Computed values

Compound; Case; Theory; Remark; Log10 of the backward rate constant in s⁻¹ (300 °C, per site at unit coverages)
the reaction Ru(cod)(CO)3* → Ru(CO)3* + cod* on Ru(0001); cod: 1,5-cyclooctadiene; harmonic transition-state theory on optB88-vdW//rev-vdW-DF2; "the same calculation in rev-vdW-DF2 missed its lab check on barriers; a ligand is bound by another atom than usual"; -7.0